Calculated properties

[r2SCAN with semicore states] amorphous In-Ga-Zn oxide (In:Ga:Zn = 4:1:1), In atom (bonded to 5 O at 2.05 to 2.26 Å), defect-free, quenched sample 7 (remark: such values missed their lab check, which had only other elements; a learned potential made the glass): C_Q(¹¹⁵In) = -209 MHz